Task: estimate the PBEsol result for a neutral Mo-on-Pd antisite in MoPd4 (space group I4/m) (30-atom cell, Mo-rich).
Answer: formation energy 0.39 eV